{"compound": "AuCu3-type LaPd3", "method": "PBE", "mean Fermi velocity ⟨vF⟩ [10⁵ m/s]": 7.382}
{"compound": "Heusler Co2FeIn", "space_group": "Fm-3m, cubic", "method": "PW91", "mean Fermi velocity ⟨vF⟩ [10⁵ m/s]": 5.441, "maximum site-projected spin moment [μ_B]": 2.800}
{"compound": "rhombohedral CoO2Pt", "space_group": "R-3m, rhombohedral", "method": "PBEsol", "remark": "doubtful: two programs disagree under PBEsol", "mean Fermi velocity ⟨vF⟩ [10⁵ m/s]": 6.626}
{"compound": "3R-NbSe2", "space_group": "R3m, rhombohedral", "method": "rev-vdW-DF2", "mean Fermi velocity ⟨vF⟩ [10⁵ m/s]": 2.399}
{"compound": "L12 TiPd3", "space_group": "Pm-3m", "method": "WC", "mean Fermi velocity ⟨vF⟩ [10⁵ m/s]": 2.553}
{"compound": "hexagonal close-packed Ni", "method": "vdW-DF-C09", "remark": "doubtful", "mean Fermi velocity ⟨vF⟩ [10⁵ m/s]": 2.006}
{"compound": "monoclinic ordered TiSi0.5Ge0.5", "space_group": "C2/m, monoclinic", "method": "r²SCAN", "remark": "doubtful", "mean Fermi velocity ⟨vF⟩ [10⁵ m/s]": 3.528}
{"compound": "L12 In3Sc", "method": "LDA", "remark": "doubtful", "mean Fermi velocity ⟨vF⟩ [10⁵ m/s]": 6.020}
{"compound": "L12 Ni3Fe", "space_group": "Pm-3m", "method": "PBE", "remark": "doubtful", "mean Fermi velocity ⟨vF⟩ [10⁵ m/s]": 3.165}
{"compound": "cubic CuNi", "space_group": "Pm-3m, cubic", "method": "PBEsol", "mean Fermi velocity ⟨vF⟩ [10⁵ m/s]": 2.101, "maximum site-projected spin moment [μ_B]": 0.166}
{"compound": "tetragonal IrPt3", "space_group": "P4/mmm, tetragonal", "method": "PBE", "remark": "doubtful", "mean Fermi velocity ⟨vF⟩ [10⁵ m/s]": 3.181}
{"compound": "LiPt", "space_group": "P-6m2", "method": "PBE", "mean Fermi velocity ⟨vF⟩ [10⁵ m/s]": 8.672}
{"compound": "hexagonal HfN", "space_group": "P63/mmc, hexagonal", "method": "LDA", "remark": "doubtful", "mean Fermi velocity ⟨vF⟩ [10⁵ m/s]": 4.974}
{"compound": "trigonal AlInNSb", "space_group": "P3m1, trigonal", "method": "PBE", "remark": "doubtful", "mean Fermi velocity ⟨vF⟩ [10⁵ m/s]": 4.031}
{"compound": "cubic NaTh3", "space_group": "Pm-3m, cubic", "method": "PBEsol", "remark": "doubtful", "mean Fermi velocity ⟨vF⟩ [10⁵ m/s]": 3.415}
{"compound": "MnFeTe2", "space_group": "P-3m1", "method": "LDA", "mean Fermi velocity ⟨vF⟩ [10⁵ m/s]": 3.008, "maximum site-projected spin moment [μ_B]": 3.394}
{"compound": "tetragonal Mg2PdZn", "space_group": "P4/mmm, tetragonal", "method": "PBEsol", "remark": "doubtful", "mean Fermi velocity ⟨vF⟩ [10⁵ m/s]": 9.388}
{"compound": "Janus PtSSe", "method": "rev-vdW-DF2", "mean Fermi velocity ⟨vF⟩ [10⁵ m/s]": 4.116}
{"compound": "delafossite CoO2Pd", "space_group": "R-3m, rhombohedral", "method": "PBEsol", "mean Fermi velocity ⟨vF⟩ [10⁵ m/s]": 3.976}
{"compound": "hexagonal NZr", "space_group": "P63/mmc, hexagonal", "method": "r²SCAN", "remark": "doubtful", "mean Fermi velocity ⟨vF⟩ [10⁵ m/s]": 5.990}
{"compound": "TaTiSi2", "space_group": "Cmmm", "method": "revPBE", "remark": "doubtful", "mean Fermi velocity ⟨vF⟩ [10⁵ m/s]": 4.441}
{"compound": "fcc Ag", "method": "PBEsol", "mean Fermi velocity ⟨vF⟩ [10⁵ m/s]": 14.12}
{"compound": "hexagonal STi", "space_group": "P-6m2, hexagonal", "method": "BLYP", "mean Fermi velocity ⟨vF⟩ [10⁵ m/s]": 2.142}
{"compound": "tetragonal GaNiRuTi", "space_group": "P4mm, tetragonal", "method": "PBE", "remark": "doubtful", "mean Fermi velocity ⟨vF⟩ [10⁵ m/s]": 3.601}
{"compound": "TaNbAsP", "space_group": "Imm2", "method": "revPBE", "remark": "doubtful", "mean Fermi velocity ⟨vF⟩ [10⁵ m/s]": 3.224}
{"compound": "hcp Y", "space_group": "P63/mmc", "method": "PBEsol", "remark": "doubtful", "mean Fermi velocity ⟨vF⟩ [10⁵ m/s]": 2.657}
{"compound": "cubic CdSe", "space_group": "Fm-3m, cubic", "method": "PW91", "mean Fermi velocity ⟨vF⟩ [10⁵ m/s]": 4.102}
{"compound": "beta-HNi", "method": "PBE", "mean Fermi velocity ⟨vF⟩ [10⁵ m/s]": 4.077}
{"compound": "L12 Al3Hf", "method": "PBEsol", "remark": "doubtful", "mean Fermi velocity ⟨vF⟩ [10⁵ m/s]": 7.719}
{"compound": "cubic EuS", "space_group": "Fm-3m, cubic", "method": "PBEsol", "mean Fermi velocity ⟨vF⟩ [10⁵ m/s]": 1.577, "maximum site-projected spin moment [μ_B]": 6.530}
{"compound": "TiSi", "space_group": "P63/mmc", "method": "r²SCAN", "mean Fermi velocity ⟨vF⟩ [10⁵ m/s]": 3.976}
{"compound": "rock-salt LaSb", "method": "PBEsol", "mean Fermi velocity ⟨vF⟩ [10⁵ m/s]": 5.032}